Calculated properties

B3LYP-D4/C-PCM predicts that the second transition state in the aqueous cleavage of the Si-O bond of Si(OSiH3)3-OH (a cluster model of SiO2) by acid hydrolysis with H3O⁺ (3 further explicit waters, etchant at 1 mol/L, associative path; at this point: Si-O breaks) has a Si-O bond distance (bond to the leaving group) of 2.254 Å and an imag. freq. (abs. value) of 118 cm⁻¹.
B3LYP-D4/C-PCM predicts that the TS3 structure on the Si–O cleavage pathway of SiF₃-OSiH₃ (a molecular model of SiO₂) reacting with HF in water (3 further explicit waters, etchant at 1 mol/L, associative path; at this point: H transfer) has a Si-O bond distance (bond to the leaving group) of 1.806 Å and an imag. freq. (abs. value) of 563 cm⁻¹.
B3LYP-D4/C-PCM predicts that the first saddle point along the reaction coordinate for Si–O cleavage by NH₂O⁻ in water (SiO₂ modeled as a Si(OH)₃-OSiH₃ cluster) (3 further explicit waters, etchant at 1 mol/L, associative path; at this point: Si-O forms) has a Si-O bond distance (bond to the leaving group) of 1.683 Å, an imag. freq. (abs. value) of 142 cm⁻¹, a Si-O distance (forming bond) of 2.290 Å and an entering group–reaction centre–leaving group angle of 177 degrees.
B3LYP-D4/C-PCM predicts that the Si(OH)₃-OSiH₃ cluster model of SiO₂ at the second transition state of H₂SO₄-mediated Si–O bond hydrolysis in water (3 further explicit waters, etchant at 1 mol/L, its parts already together, associative path; at this point: H transfer) has a Si-O bond distance (bond to the leaving group) of 1.918 Å and an imag. freq. (abs. value) of 410 cm⁻¹.
B3LYP-D4/C-PCM predicts that the third intermediate in the aqueous cleavage of the Si-O bond of Si(CH3)(OH)2-OH (a cluster model of a low-k organosilicate) by HF2⁻ (3 further explicit waters, etchant at 1 mol/L, associative path; at this point: adduct) has a Si-O bond distance (bond to the leaving group) of 2.056 Å, a Si–F distance to the incoming group of 1.709 Å and an angle between the newly formed bond and the leaving-group bond of 174 degrees.
B3LYP-D4/C-PCM gives the second transition state in the aqueous cleavage of the Si-O bond of Si(OH)2-O in the ring Si(OH)2O(Si(OH)2O)3 (a cluster model of SiO2) by F⁻ (3 further explicit waters, etchant at 1 mol/L, associative path; at this point: Si-O breaks) a Si-O bond distance (bond to the leaving group) of 2.406 Å and an imag. freq. (abs. value) of 105 cm⁻¹.
B3LYP-D4/C-PCM predicts that the intermediate in the aqueous cleavage of the Si-O bond of Si(NH2)(OH)2-OSiH3 (a cluster model of silicon oxynitride) by OH⁻ (3 further explicit waters, etchant at 1 mol/L, associative path; at this point: adduct) has a Si-O bond distance (bond to the leaving group) of 1.800 Å.
B3LYP-D4/C-PCM predicts that the third transition state in the aqueous cleavage of the Si-O bond of Si(OH)2F-OSi(OH)3 (a cluster model of SiO2) by water (helped by H2PO4⁻) (3 further explicit waters, etchant at 1 mol/L, associative path; at this point: H transfer) has a Si-O bond distance (bond to the leaving group) of 1.867 Å and an imag. freq. (abs. value) of 657 cm⁻¹.
B3LYP-D4/C-PCM gives the first transition state in the aqueous cleavage of the Si-O bond of Si(OSi(OH)3)(OH)2-OSi(OH)3 (a cluster model of SiO2) by HF with H3O⁺ (3 further explicit waters, etchant at 1 mol/L, its parts already together, associative path; at this point: Si-F forms and H transfer) a Si-O bond distance (bond to the leaving group) of 1.629 Å, an imag. freq. (abs. value) of 185 cm⁻¹, a Si-F distance (forming bond) of 2.103 Å and an entering group–reaction centre–leaving group angle of 84 degrees.
B3LYP-D4/C-PCM predicts that the intermediate in the aqueous cleavage of the Si-O bond of SiH3-OH by HF with H3O⁺ (3 further explicit waters, etchant at 1 mol/L, its parts already together, associative path; at this point: adduct) has a Si-O bond distance (bond to the leaving group) of 2.226 Å, a Si–F distance to the incoming group of 1.686 Å and an angle between the newly formed bond and the leaving-group bond of 178 degrees.
ωB97X-D3(BJ) gives the gas-phase reaction SiCl3(CH2CH2CH3) + HOSiH2OSiH2OH → SiCl2(CH2CH2CH3)(OSiH2OSiH2OH) + HCl (second reactant: a molecular model of a pair of neighbouring silanols; surface modeled: silica) a newly formed Si–O bond distance in product 1 of 1.62 Å, a Si-O Mayer BO (bond formed, product 1) of 1.22, a newly formed H–O bond distance in product 1 of 0.96 Å, a H-O Mayer BO (bond formed, product 1) of 0.92, a Hirshfeld partial charge on Si at the reaction center of the first product of 0.44 e and a length of the newly formed H–Cl bond in the second product of 1.28 Å.
B3LYP-D4/C-PCM gives the first intermediate in the aqueous cleavage of the Si-O bond of Si(OH)3-OGe(OH)3 (a cluster model of SiGe's oxide) by HF (3 further explicit waters, etchant at 1 mol/L, associative path; at this point: adduct) a Si-O bond distance (bond to the leaving group) of 1.775 Å, a Si–F distance to the incoming group of 1.718 Å and an angle between the newly formed bond and the leaving-group bond of 179 degrees.
B3LYP-D4/C-PCM gives the intermediate in the aqueous cleavage of the Si-O bond of Si(CH3)(OH)2-OSi(OH)3 (a cluster model of a low-k organosilicate) by H3PO4 (3 further explicit waters, etchant at 1 mol/L, associative path; at this point: adduct) a Si-O bond distance (bond to the leaving group) of 1.693 Å.
B3LYP-D4/C-PCM gives the 2nd intermediate in Si-O cleavage with NH₂O⁻(aq) as the etching species and the SiF₃-OSiH₃ cluster standing in for SiO₂ (3 further explicit waters, etchant at 1 mol/L, associative path; at this point: adduct) a Si-O bond distance (bond to the leaving group) of 1.706 Å, a Si–N distance to the incoming group of 2.041 Å and an angle between the newly formed bond and the leaving-group bond of 176 degrees.
B3LYP-D4/C-PCM predicts that the third intermediate in the aqueous cleavage of the Si-O bond of Si(OH)3-OSiH3 (a cluster model of SiO2) by water (3 further explicit waters, in pure water, associative path; at this point: adduct) has a Si-O bond distance (bond to the leaving group) of 1.939 Å.
B3LYP-D4/C-PCM gives the second transition state in the aqueous cleavage of the Si-O bond of Si(OH)2F-OSiH3 (a cluster model of SiO2) by acid hydrolysis with H3O⁺ (no further explicit waters, etchant at 1 mol/L, associative path; at this point: Si-O breaks) a Si-O bond distance (bond to the leaving group) of 3.013 Å and an imag. freq. (abs. value) of 61 cm⁻¹.
ωB97X-D3(BJ) gives the transition state of the gas-phase ligand exchange Rh(acac)(cod) + Si2H6 → RhH(cod) + CH3C(O)CHC(CH3)OSiH2SiH3 (singlet path; acac: acetylacetonate, cod: 1,5-cyclooctadiene) a Si-O distance (forming bond) of 2.13 Å and a Si–O Mayer bond order (forming bond) of 0.39.
B3LYP-D4/C-PCM predicts that the second transition state for Si–O bond cleavage in Si(OH)F₂-OSiH₃ (SiO₂ cluster model) by HF in aqueous solution (3 further explicit waters, etchant at 1 mol/L, associative path; at this point: H transfer) has a Si-O bond distance (bond to the leaving group) of 1.853 Å and an imag. freq. (abs. value) of 422 cm⁻¹.
B3LYP-D4/C-PCM predicts that the fourth transition state in the aqueous cleavage of the Si-O bond of Si(OSiH3)F2-OSiH3 (a cluster model of SiO2) by water (helped by ethylenediamine) (3 further explicit waters, etchant at 1 mol/L, associative path; at this point: Si-O breaks) has a Si-O bond distance (bond to the leaving group) of 2.329 Å and an imag. freq. (abs. value) of 182 cm⁻¹.
ωB97X-D3(BJ) predicts that the gas-phase reaction Si(CH3)3(N(CH3)2) + Si(OH)(CH3)(OSiH3)2 → Si(CH3)(OSiH3)2(OSi(CH3)3) + HN(CH3)2 (second reactant: a molecular model of a silanol beside a methyl; surface modeled: a low-k organosilicate) has a newly formed Si–O bond distance in product 1 of 1.66 Å, a Si-O Mayer BO (bond formed, product 1) of 1.05, a Hirshfeld partial charge on Si at the reaction center of the first product of 0.46 e, a length of the newly formed H–N bond in the second product of 1.01 Å and a Mayer bond index for the H-N bond formed in the second product of 0.98.
B3LYP-D4/C-PCM gives the first intermediate in the aqueous cleavage of the Si-O bond of Si(OSiH3)(OH)2-OSiH3 (a cluster model of SiO2) by water (helped by NH4⁺) (3 further explicit waters, etchant at 1 mol/L, associative path; at this point: adduct) a Si-O bond distance (bond to the leaving group) of 1.724 Å.
B3LYP-D4/C-PCM predicts that the first transition state in the aqueous cleavage of the Si-O bond of Si(CH2Cl)(OH)2-OSiH3 (a cluster model of a low-k film or a silane's monolayer) by HF (3 further explicit waters, etchant at 1 mol/L, associative path; at this point: Si-F forms and 2 H transfers) has a Si-O bond distance (bond to the leaving group) of 1.697 Å, an imag. freq. (abs. value) of 308 cm⁻¹, a Si-F distance (forming bond) of 1.926 Å and an entering group–reaction centre–leaving group angle of 176 degrees.
B3LYP-D4/C-PCM predicts that the third transition state in the aqueous cleavage of the Si-O bond of Si(OH)F2-OSiH3 (a cluster model of SiO2) by F⁻ (6 further explicit waters, etchant at 1 mol/L, associative path; at this point: H transfer) has a Si-O bond distance (bond to the leaving group) of 1.769 Å and an imag. freq. (abs. value) of 82 cm⁻¹.
B3LYP-D4/C-PCM gives the intermediate in the aqueous cleavage of the Si-O bond of Si(CH3)(OH)2-OSiH3 (a cluster model of a low-k organosilicate) by OH⁻ (3 further explicit waters, etchant at 1 mol/L, associative path; at this point: adduct) a Si-O bond distance (bond to the leaving group) of 1.799 Å.